We ran r2SCAN on VAu4 (I4/m, #87) (at T = 300 K) and found that its 3rd-order/2nd-order force ratio in percent for thermal displacements with classical statistics is 22, its 100 × τ_4ph⁻¹/τ_total⁻¹ for heat-carrying modes is 13 and its 100 × κC/(κP + κC) is 6.